HSE06 gives Na2In2S3Te in #5 (at the lattice parameters of Ag2In2S3Te) a calculated minimum direct energy gap of 2.906 eV and a reciprocal of the direction-averaged inverse hole effective mass of 0.783 m_e.